Calculated properties

Task: estimate the HSE result for HfTi3O8 [Cmmm, orthorhombic] (biaxially strained by +1% in the (001) plane, cell otherwise fixed).
Answer: calculated smallest direct gap 3.644 eV

Task: estimate the GGA-PBEsol result for Sc2GaN3 [P-6m2, hexagonal] (33% unlike-species pairs, P3m1 ordering).
Answer: formation energy -1.37 eV/atom